Formula & Space group & Method & Result \\
\hline
CsFe2S3 & Cmcm & r²SCAN+rVV10 & number of 5p electrons per cesium atom in filled states 6.0; occupied Cs 5p band center relative to the valence band maximum -7.84 eV; number of 3d electrons per iron atom in filled states 6.4; occupied Fe 3d band center relative to the valence band maximum -3.12 eV; number of 3p electrons per sulfur atom in filled states 4.8; occupied S 3p band center relative to the valence band maximum -2.89 eV \\
Er2ReB6 & Pbam & r2SCAN meta-GGA & unscreened intraband plasma energy 2.38 eV; minimum unscreened ħω_p over polarizations 1.34 eV; lowest plasmon energy 19.59 eV; solar absorptance α$_{s}$ (opaque) 56 %; VLT (10 nm film) 32 %; bandwidth of hyperbolic dispersion 0.00 eV \\
LaNi$_{2}$Ge & P6$_{3}$/mmc & r2SCAN meta-GGA & average Bader volume of La 22.7 Å³; average Bader volume of Ni 15.2 Å³; average Bader volume of Ge 19.2 Å³ \\
Sr2CdIrO6 & P21/c & r2SCAN meta-GGA & E$_{hull}$ 0.0 meV/atom; cohesive energy per atom 4.82 eV per atom; density 7.05 g cm⁻³; SOC-corrected formation energy -1.941 eV per atom \\
Nb$_{3}$Mn$_{8}$Ir & P3m1 & r2SCAN meta-GGA & net magnetization 0.0 Bohr magnetons per atom \\
Cs$_{2}$BiSb$_{2}$ & Fmmm & r²SCAN+rVV10 & electron band mass 2.00 m₀ \\
CoMn$_{5}$S$_{8}$ & F$\bar{4}$3m & r2SCAN meta-GGA & logarithmic volume derivative of the magnetic moment 0.60; bulk modulus −V(∂P/∂V) 72.2 GPa \\
LaPdAl$_{11}$ & C2/m & r2SCAN meta-GGA & average Bader charge of La 1.29 e; average Bader charge of Pd -2.69 e; average Bader charge of Al 0.13 e \\